Simulation summary

Calculations on Co5Cu3Al2 (Pm) with r2SCAN yield an average DOS within approximately ±0.4 eV of the Fermi level of 0.596 states/eV per atom, a near-E_F spin polarization of -48.29 % and a maximum spin magnetic moment on a single atom of 2.008 μ_B.
Calculations on MgPtIn (I4mm) with MACE-MPA-0 (machine-learned potential) yield an elastic modulus C44 of 50.95 GPa and a polycrystalline Poisson's ratio ν (Hill average) of 0.361.
With r2SCAN+rVV10, we obtain for Rh2NiAl (P4/mmm) an average DOS within approximately ±0.4 eV of the Fermi level of 0.883 states/eV per atom.
Calculations on neutral V_Nb (site 2 of 3) in Zr3Nb3C2N4 (P4mm) (48-atom cell, from the pure elements) with SevenNet-0 (machine-learned potential) yield a defect formation enthalpy ΔH_f of 3.29 eV.
Calculations on Fe3Ni2Pt4 (Imm2) with EAM (force field) yield an incompressibility of 196 GPa.
With optB86b-vdW, we obtain for the (100) surface plane of TiPdNiAu (I-4m2) (7.7 Å film) (remark: doubtful: it includes the strain energy of another functional's geometry) a specific surface energy of 2.23 J m⁻².
With MACE-MPA-0 (machine-learned potential), we obtain for the (110) surface plane of Ba2Ta2O7 (C2/m) (12.4 Å film) a specific surface energy of 0.48 J m⁻².
With WC, we obtain for Li2ZnSiSe2Te2 (C2) a computed band gap of 1.31 eV.
With r2SCAN, we obtain for NbSiSb (P4/nmm) a cell volume per atom of 18.3 A^3/atom.
Calculations on neutral Sr_i in BaSrSiO4 (P2_1/m) (56-atom cell, from the pure elements) with PBEsol yield a defect formation enthalpy ΔH_f of 4.51 eV.
Calculations on neutral V_O (next to 2 Hf and 1 Nb) in TiHf2NbO8 (Cmmm) (24-atom cell) with HSE06 yield a cell spin magnetic moment of 2 μ_B.
With vdW-DF-cx, we obtain for the (010) surface plane of AgCu6 (Immm) (8.7 Å film) a vacuum work function of 4.29 eV.
With TM, we obtain for the (010) surface plane of Ag3SeF2 (Immm) (7.7 Å film) (remark: doubtful: it includes the strain energy of another functional's geometry) a specific surface energy of 0.47 J m⁻².
With PET-OMat-S (machine-learned potential), we obtain for ThPtIn (P-62m) an elastic modulus C44 of 59.04 GPa, a polycrystalline Poisson's ratio ν (Hill average) of 0.309, a longitudinal acoustic velocity (polycrystalline average) of 3.737 km s⁻¹, a polycrystalline transverse sound velocity of 1.964 km s⁻¹ and an elastic Debye temperature θ_D of 227.8 K.
With SevenNet-l3i5 (machine-learned potential), we obtain for Fe5Co7 (P3m1) an elastic modulus C44 of 92.78 GPa and a polycrystalline Poisson's ratio ν (Hill average) of 0.297.
Calculations on Hg4Zn2Se3Te3 (Cm) with r2SCAN yield a cell volume per atom of 30.2 A^3/atom.